DFT results

cubic ZrO2 (110) (distorted by relaxation) on rutile-type RuO2 (100); r²SCAN+rVV10 (remark: it rests on a soft mode; an idealized interface; this method failed its lab check); relaxed-ion inverse interface capacitance: 2.0 m²/F; interface contribution to EOT (relaxed ions): 0.7 Å
orthorhombic ScAlN2 (010) on cubic RuAl (110); r²SCAN+rVV10 (remark: an idealized interface; this method failed its lab check); relaxed-ion inverse interface capacitance: -0.5 m²/F; interface contribution to EOT (relaxed ions): -0.2 Å
cubic BaZrO3 (110) on cubic CoSi2 (110); r²SCAN+rVV10 (remark: it rests on a soft mode; an idealized interface; this method failed its lab check); relaxed-ion inverse interface capacitance: 0.6 m²/F; interface contribution to EOT (relaxed ions): 0.2 Å
rhombohedral Al2O3 (0001) on hexagonal Ru (0001); r²SCAN+rVV10 (remark: an idealized interface; this method failed its lab check); relaxed-ion inverse interface capacitance: -1.2 m²/F; interface contribution to EOT (relaxed ions): -0.4 Å
tetragonal LaOBr (001) on cubic TiC (100); r²SCAN+rVV10 (remark: an idealized interface; this method failed its lab check); relaxed-ion inverse interface capacitance: 6.4 m²/F; interface contribution to EOT (relaxed ions): 2.2 Å
orthorhombic LaLuO3 (111) on hexagonal Ru (10-11); r²SCAN+rVV10 (remark: it rests on a soft mode; an idealized interface; this method failed its lab check); relaxed-ion inverse interface capacitance: 0.4 m²/F; interface contribution to EOT (relaxed ions): 0.2 Å
R-3c AlF3(01-12) on Pnma NiSi(001); r²SCAN+rVV10 (remark: an idealized interface; this method failed its lab check); relaxed-ion inverse interface capacitance: -2.9 m²/F; interface contribution to EOT (relaxed ions): -1.0 Å
t-HfO2 (001) (distorted by relaxation) on rock-salt NbN (100); r²SCAN+rVV10 (remark: an idealized interface; this method failed its lab check); relaxed-ion inverse interface capacitance: 0.1 m²/F; interface contribution to EOT (relaxed ions): 0.0 Å
Pnma LaYO3(001) on Im-3m Mo(110); r²SCAN+rVV10 (remark: it rests on a soft mode; an idealized interface; this method failed its lab check); relaxed-ion inverse interface capacitance: 0.4 m²/F; interface contribution to EOT (relaxed ions): 0.1 Å
tetragonal BaTiO3 (110) (distorted by relaxation) on single-layer MoSe2; r²SCAN+rVV10 (remark: it rests on a soft mode; an idealized interface; this method failed its lab check); relaxed-ion inverse interface capacitance: 7.6 m²/F; interface contribution to EOT (relaxed ions): 2.6 Å
SiO2 (100) [P4_12_12] on cubic FeCo (110); r²SCAN+rVV10 (remark: an idealized interface; this method failed its lab check); relaxed-ion inverse interface capacitance: -1.7 m²/F; interface contribution to EOT (relaxed ions): -0.6 Å
tetragonal LaOF (001) on cubic TiN (100); r²SCAN+rVV10 (remark: an idealized interface; this method failed its lab check); relaxed-ion inverse interface capacitance: -0.2 m²/F; interface contribution to EOT (relaxed ions): -0.1 Å
hexagonal BN (0001) on 3C-Ag (111); r²SCAN+rVV10 (remark: an idealized interface; this method failed its lab check); relaxed-ion inverse interface capacitance: 1.0 m²/F; interface contribution to EOT (relaxed ions): 0.4 Å
orthorhombic CaZrO3 (010) on 3C-Ag (100); r²SCAN+rVV10 (remark: it rests on a soft mode; an idealized interface; this method failed its lab check); relaxed-ion inverse interface capacitance: 0.7 m²/F; interface contribution to EOT (relaxed ions): 0.2 Å
cubic SrF2 (111) on cubic VN (100); r²SCAN+rVV10 (remark: an idealized interface; this method failed its lab check); relaxed-ion inverse interface capacitance: 0.1 m²/F; interface contribution to EOT (relaxed ions): 0.0 Å
orthorhombic Si2N2O (010) on body-centered cubic Nb (100); r²SCAN+rVV10 (remark: an idealized interface; this method failed its lab check); relaxed-ion inverse interface capacitance: -1.2 m²/F; interface contribution to EOT (relaxed ions): -0.4 Å
orthorhombic CaZrO3 (010) on tetragonal TiAl (110); r²SCAN+rVV10 (remark: it rests on a soft mode; an idealized interface; this method failed its lab check); relaxed-ion inverse interface capacitance: 0.8 m²/F; interface contribution to EOT (relaxed ions): 0.3 Å
orthorhombic LaYO3 (100) on face-centered cubic Au (110); r²SCAN+rVV10 (remark: an idealized interface; this method failed its lab check); relaxed-ion inverse interface capacitance: 1.0 m²/F; interface contribution to EOT (relaxed ions): 0.3 Å
I-42m Zr3GeO8(001) on Im-3m W(100); r²SCAN+rVV10 (remark: an idealized interface; this method failed its lab check); relaxed-ion inverse interface capacitance: -0.1 m²/F; interface contribution to EOT (relaxed ions): 0.0 Å
monoclinic Y2SiO5 (20-1) on phosphorene, which rearranged; r²SCAN+rVV10 (remark: an idealized interface; this method failed its lab check); relaxed-ion inverse interface capacitance: 1.3 m²/F; interface contribution to EOT (relaxed ions): 0.5 Å
t-ZrO2 (101) on single-layer ZrS2; r²SCAN+rVV10 (remark: it rests on a soft mode; an idealized interface; this method failed its lab check); relaxed-ion inverse interface capacitance: 4.8 m²/F; interface contribution to EOT (relaxed ions): 1.6 Å
triclinic HfZrO4 (001) on fcc Cu (100); r²SCAN+rVV10 (remark: an idealized interface; this method failed its lab check); relaxed-ion inverse interface capacitance: 0.6 m²/F; interface contribution to EOT (relaxed ions): 0.2 Å
tetragonal TeO2 (101) on cubic ZrN (100); r²SCAN+rVV10 (remark: an idealized interface; this method failed its lab check); relaxed-ion inverse interface capacitance: -0.5 m²/F; interface contribution to EOT (relaxed ions): -0.2 Å
P4/nmm LaOCl(001) on Fm-3m Pd(100); r²SCAN+rVV10 (remark: an idealized interface; this method failed its lab check); relaxed-ion inverse interface capacitance: -0.5 m²/F; interface contribution to EOT (relaxed ions): -0.2 Å
rhombohedral AlF3 (11-20) on single-layer WSe2; r²SCAN+rVV10 (remark: an idealized interface; this method failed its lab check); relaxed-ion inverse interface capacitance: 13.0 m²/F; interface contribution to EOT (relaxed ions): 4.5 Å
zinc-blende BN (110) on cubic CoSi2 (110); r²SCAN+rVV10 (remark: an idealized interface; this method failed its lab check); relaxed-ion inverse interface capacitance: -1.3 m²/F; interface contribution to EOT (relaxed ions): -0.4 Å
orthorhombic SrHfO3 (010) on face-centered cubic Au (100); r²SCAN+rVV10 (remark: an idealized interface; this method failed its lab check); relaxed-ion inverse interface capacitance: 0.0 m²/F; interface contribution to EOT (relaxed ions): 0.0 Å
cubic MgAl2O4 (100) on hexagonal WN (10-12); r²SCAN+rVV10 (remark: an idealized interface; this method failed its lab check); relaxed-ion inverse interface capacitance: 0.5 m²/F; interface contribution to EOT (relaxed ions): 0.2 Å
tetragonal BiOCl (001) on tetragonal MoO2 (100); r²SCAN+rVV10 (remark: an idealized interface; this method failed its lab check); relaxed-ion inverse interface capacitance: 11.0 m²/F; interface contribution to EOT (relaxed ions): 3.8 Å
monoclinic ZrO2 (110) on face-centered cubic Au (100); r²SCAN+rVV10 (remark: an idealized interface; this method failed its lab check); relaxed-ion inverse interface capacitance: 1.2 m²/F; interface contribution to EOT (relaxed ions): 0.4 Å
F-43m BN(110) on Fm-3m Pd(100); r²SCAN+rVV10 (remark: an idealized interface; this method failed its lab check); relaxed-ion inverse interface capacitance: -1.6 m²/F; interface contribution to EOT (relaxed ions): -0.5 Å
P41212 TeO2(101) on Im-3m Ta(100); r²SCAN+rVV10 (remark: an idealized interface; this method failed its lab check); relaxed-ion inverse interface capacitance: 1.1 m²/F; interface contribution to EOT (relaxed ions): 0.4 Å